Calculated properties

Fe3(BO3)2 [Pnnm] | r2SCAN+U | largest atomic moment 3.50 μB | magnetisation 0.00 T | lead of parallel spins over the best other order -12 meV per magnetic atom